With r2SCAN+rVV10//rev-vdW-DF2, we obtain for the decomposition of surface-bound SiHCl3 to surface-bound SiHCl2 and Cl on Si-terminated IrSi(011) (b < a < c) bearing an F precoverage of 5.1 per nm² (1.57 nm² cell) (remark: not checked against measurements) a reaction energy (each species adsorbed separately) of -0.72 eV.

Calculations on the reaction Ni(Cp)* → Ni(cyclo[CCHCHCHCH])* + H* on Si-terminated NiSi2(111) precovered with 15.6 Ni per nm² (1.15 nm² cell) with optB88-vdW//rev-vdW-DF2 (remark: this method puts whole depositions too far uphill) yield a reaction energy (each species adsorbed separately) of 0.87 eV.

Calculations on the reaction O-SiH(NMe2)2* + OH → O-SiH(NMe2)(NMeCH2)* + H2O (hydrogen abstraction by a radical; following O-H* + SiH(NMe2)3 → O-SiH(NMe2)2* + HNMe2; the grafted Si is bonded to one O of the surface) on (101) face of α-cristobalite (SiO2) bearing 4.9 single silanols (≡Si–OH) per square nanometre (1.63 nm² cell) with HSE06-D3(BJ)//r2SCAN+rVV10 with a CCSD(T) cluster correction (remark: not checked against measurements) yield a reaction energy (from the separated reactants to the separated products) of -1.07 eV, a reaction energy (from the separated reactants to the adsorbed products, before desorption) of -1.77 eV and a desorption energy of the gaseous product of 0.70 eV.

Calculations on the reaction CH3OH* → CH3* + OH* on Ru(10-15) precovered with 1.2 chd per nm² (1.69 nm² cell, chd: 1,3-cyclohexadiene) with r2SCAN+rVV10//rev-vdW-DF2 (remark: not checked against measurements) yield a reaction energy (each species adsorbed separately) of -1.37 eV.

With r2SCAN+rVV10//rev-vdW-DF2, we obtain for the reaction [CH3][N]1[SiH2]2[N]([CH3])[C]12[CH3]* → [CH3][N]1[SiH]2[N]([CH3])[C]12[CH3]* + H* on Ni/Si-terminated NiSi(010) (axes b < a < c) (remark: not checked against measurements; a bond is so stretched that an adsorbate may be little more than its pieces; a pose with a barely broken bond is lower) a reaction energy (each species adsorbed separately) of -0.51 eV.

Calculations on the reaction HCl* → Cl* + H* on Ni-terminated δ-Ni2Si(100) (axes b < a < c) precovered with 3.8 SiCl per nm² (1.05 nm² cell) with rev-vdW-DF2 (remark: not checked against measurements) yield a reaction energy (each species adsorbed separately) of -0.71 eV.

Calculations on RhO(acac)* → Rh(acac)* + O* on the Rh(100) surface (acac: acetylacetonate) with r2SCAN+rVV10//rev-vdW-DF2 (remark: this method puts whole depositions too far uphill) yield a reaction energy (each species adsorbed separately) of 0.09 eV.

Calculations on the reaction H2O(g) → OH* + H* (dissociative adsorption; OH goes to the Al atom and H to the N atom) at two top atoms that face each other across a trough (bare Al and bare N) on clean AlN(10-10) (1.23 nm² cell) with ωB97M-V//r2SCAN+rVV10 (remark: not checked against measurements) yield a reaction energy (from the separated reactants to the product) of -2.82 eV.